Y6ZnGeN8 [P-42m], neutral Zn-on-Y antisite (site 3 of 3), 32-atom cell, from the pure elements by PET-OMat-S (machine-learned potential) → defect formation energy 4.5 eV
alpha-uranium trioxide [P-3m1], neutral H interstitial, 36-atom cell by r2SCAN → net magnetic moment of the simulation cell (spin only) 1 μB, highest spin moment of any atom 0.394 μB
Sr2CeO4 [Pbam], (010) surface, 5.1 Å film by HSE06 → CBM depth below vacuum 1.1 eV
orthorhombic Ca3InNSb2 [Immm], Si substituting for Sb, 1 in 10 by r2SCAN → energy of substitution 2.1 eV
trigonal CsAgPbF6 [P312] by GAM → direction-averaged optical dielectric constant 2.195, zero-frequency electronic refractive index (directional average) 1.481
monoclinic Sc3ZrO [Cm] by HSE06 → E_form -1.2 eV atom⁻¹
monoclinic Ca2Pd6Ga [C2/m], (0 0 1) slab, 11.7 Å film by HSE06 → density of states within about 0.2 eV of the Fermi energy 0.231 states/eV per atom
orthorhombic Sr2MgGa3Sn4 [C222], neutral Sn vacancy defect (site 3 of 3), 30-atom cell by LDA → density of states within about 0.4 eV of the Fermi energy 0.435 states/eV per atom